| crystal | symmetry | system | theory | remark | result |
|---|---|---|---|---|---|
| LaCrTeO6 | P-31c, No. 163 | - | r2SCAN+U | without LO-TO splitting | top zone-centre optical mode 728 1/cm |
| Ba2ZnBiP | P2_1/m, No. 11 | positive charge carriers (holes) | HSE06 + spin-orbit coupling | - | 900 K Seebeck coefficient when doped to 1e+18 carriers per cubic centimeter 255 μV/K; 900 K Seebeck coefficient when doped to 1e+19 carriers per cubic centimeter 306 μV/K; 900 K Seebeck coefficient when doped to 1e+20 carriers per cubic centimeter 148 μV/K |
| Ag2Nb4O11 | Cc, No. 9 | - | r²SCAN | - | ε(0) 145.0 |
| Au2AsP2 | C2/m, No. 12 | - | r2SCAN + spin-orbit coupling | The undoped crystal's own electrons and holes change the coefficient by 10 μV/K or more up to 10²⁰ per cm³ at 300 K, up to 10²⁰ at 600 K and up to 10²⁰ at 900 K, and the second set's often at heavier doping and lower temperature too. Those values, of which some even have their sign reversed, hang on the overlap, and on giving electrons and holes the same relaxation time. r2SCAN can close a real gap. HSE06 gives these bands no gap | thermopower of the undoped material at 300 K assuming DOS-proportional scattering -40 μV/K; thermopower of the undoped material at 600 K assuming DOS-proportional scattering -59 μV/K; thermopower of the undoped material at 900 K assuming DOS-proportional scattering -53 μV/K |